First-principles data

r2SCAN run on Sc₂AlO (P6₃/mmc, hexagonal) finished: volume = 15.6 Å3/atom